MFM capacitor at V = 0 (film: Pca21 Hf₀.₅Zr₀.₅O₂ (001), both electrodes: TiN (111) with Ti termination), 8 cation planes thick, ordered alloy, rock-salt TiN strained to fit the film, abrupt single-domain model, polarization counted from cubic fluorite, polarized from bottom to top, with one added O atom between cation planes 6 and 7 from the bottom, one per 79 Å², neutral cell, planes counted from the interface that the polarization points away from by r2SCAN+rVV10 (remark: not checked against measurements; the film became distorted at an interface) => Fermi-level density of states of cation layer 1 0.23 per eV per cation, Fermi-level density of states of cation layer 2 0.013 per eV per cation, Fermi-level density of states of cation layer 3 0.0018 per eV per cation, Fermi-level density of states of cation layer 4 0.00028 per eV per cation, Fermi-level density of states of cation layer 5 0.0011 per eV per cation, Fermi-level density of states of cation layer 6 0.013 per eV per cation
MFM capacitor at V = 0 (film: Pca21 Hf₀.₅Zr₀.₅O₂ (001), both electrodes: HfN (111) with Hf termination), 8 cation planes thick, ordered alloy, rock-salt HfN strained to fit the film, abrupt single-domain model, polarization counted from cubic fluorite, polarized from bottom to top, with one O moved from the film's outermost layer into the electrode at the bottom interface, one per 79 Å², neutral cell, planes counted from the interface that the polarization points away from by r2SCAN+rVV10 (remark: not checked against measurements; the electrode is strained by up to 5.3%; the film became distorted at an interface) => Fermi-level density of states of cation layer 1 0.26 per eV per cation, Fermi-level density of states of cation layer 2 0.019 per eV per cation, Fermi-level density of states of cation layer 3 0.0016 per eV per cation, Fermi-level density of states of cation layer 4 0.00031 per eV per cation, Fermi-level density of states of cation layer 5 0.0010 per eV per cation, Fermi-level density of states of cation layer 6 0.016 per eV per cation